Compound	Symmetry	System	Method	Remark	ΔE_sub [eV]
lanthanum chloride LaCl3	No. 147	point defect S(Cl), 1 in 18	SevenNet-0 (machine-learned potential)	-	2.42
zirconium rhodium bismuth antimonide Zr2Rh2BiSb	No. 160	point defect Se(Bi), 1 in 4	LDA	doubtful: it includes the strain energy of another functional's geometry	0.37
3C-CSi	-	point defect B(Si), 1 in 27	GGA-PBE	-	2.43
titanium platinum silicide TiPtSi2	No. 6	point defect Au(Pt) (site 2 of 4), 1 in 8	r²SCAN	doubtful: it includes the strain energy of another functional's geometry	1.53
γ-Ge3N4	Fd-3m	Al substituting for Ge (4-fold site), 1 in 12	GGA-PBE	-	-1.08
CNNb2	No. 164	point defect Bi(Nb), under +2% of biaxial strain in the (0001) plane, 1 in 18	SevenNet-0 (machine-learned potential)	-	6.02
CHf2N2Ti	No. 107	point defect W(Ti), 1 in 5	GGA-PBEsol	-	3.06
CoPtNi	P3m1	Al substituting for Pt, 1 in 9	GGA-PBE	doubtful	-1.55
fluorite-type NiSi2	-	point defect Pt(Ni), 1 in 8	PET-OMat-S (machine-learned potential)	-	0.01
HfS2Se2Zr	No. 164	point defect As(Se), 1 in 8	rVV10	doubtful: it includes the strain energy of another functional's geometry	1.96
rubidium copper telluride RbCuTe	No. 129	point defect Zn(Cu), under +1% of biaxial strain in the (001) plane, 1 in 8	SevenNet-0 (machine-learned potential)	doubtful: it relaxed to a cell whose proportions differ from the given one's by over 8%	-0.56
C2GeSi2Sn	No. 156	point defect N(C) (next to 4 Si), 1 in 8	GGA-PBEsol	-	-1.55
HfTiN	Cmmm	Nb substituting for Hf, 1 in 8	WC	doubtful: it includes the strain energy of another functional's geometry	0.55
Co3Ru intermetallic	No. 194	point defect Pd(Ru), 1 in 6	SevenNet-l3i5 (machine-learned potential)	-	0.18
Cd2SSe	No. 156	point defect Au(Cd) (next to 3 S and 1 Se), 1 in 18	BLYP+D3	doubtful: it includes the strain energy of another functional's geometry	2.62
lead sulfide PbS2	No. 140	point defect Br(S), 1 in 16	PET-OMAD-S (machine-learned potential)	-	0.23
Fe	No. 139	point defect Mn(Fe), 1 in 32	MACE-MPA-0 (machine-learned potential)	doubtful	-0.13
lead tin selenide Pb2SnSe3	No. 164	point defect Au(Sn), 1 in 4	r²SCAN	doubtful: it includes the strain energy of another functional's geometry	1.61
platinum telluride PtTe	No. 166	point defect Au(Pt), 1 in 14	MACE-MPA-0 (machine-learned potential)	doubtful: it includes the strain energy of another functional's geometry	0.76
indium aluminum sulfide InAlS3	No. 155	point defect Sn(In), 1 in 6	PBE+D3(BJ)	doubtful: it includes the strain energy of another functional's geometry	0.91
Ge2N4Si	No. 122	point defect Ga(Ge), 1 in 8	r²SCAN	-	0.66
Ag6AlBi intermetallic	No. 25	point defect Mg(Al), 1 in 4	GGA-PBE	-	-0.45
cadmium tin arsenide CdSnAs2	No. 166	point defect Zn(Cd), 1 in 7	GGA-PBE	doubtful: it includes the strain energy of another functional's geometry	0.21
IrO2	P42/mnm	Al substituting for Ir, 1 in 8	r²SCAN	-	-5.81